formula; case; method; remark; desorption energy (E_des) of the gas-phase product [eV]
OH-terminated a-SiO2, 4.1 OH/nm²; etch step (*O)2Si(OH)2 + H2O(g) + H2O(g) → (*O)Si(OH)3 + *OH + H2O(g) (H2O breaking the Si-O back bond, with a second H2O as the proton's relay), starting geometry around one Si atom: Si-O bonds of 1.60, 1.63, 1.64 and 1.64 Å, in a cell of 1.45 nm²; rev-vdW-DF2//r²SCAN+rVV10; "not checked against measurements; a better way to the gas may need less; one patch of a glass that a learned potential made; one site of one small amorphous model; the surface is metastable, as it has a lower form"; 0.69